rev-vdW-DF2 predicts that the band of the symmetric C-H stretch of CH3 bonded to Si (3 modes per cell) at the reacting site before the step O-SiMe3* + SiCl4 → O-SiCl3* + SiMe3Cl (earlier: SiMe3(NMe2) binds at O-H and loses NMe2 as HNMe2) on α-cristobalite SiO2(101) with a single-silanol density of 4.9 nm⁻² (cell area 1.6 nm²) has an avg. bond length (stretching bonds) of 1.103 Å.